{"formula": "neutral Re atom interacting with a neutral Bi atom in vacuum", "case": "lowest-energy state found, with respect to the isolated atoms", "xc": "scalar-relativistic r2SCAN", "remark": "not checked against measurements", "V(r = 0.45 Å) [eV]": 8140.4, "V(r = 0.5 Å) [eV]": 5647.9, "V(r = 0.6 Å) [eV]": 2936.1, "V(r = 0.7 Å) [eV]": 1644.8, "V(r = 0.8 Å) [eV]": 963.4, "V(r = 0.9 Å) [eV]": 585.5}